formula; space group; functional; net magnetic moment [μB/atom]
Si3P2; Imma; r²SCAN; 0.00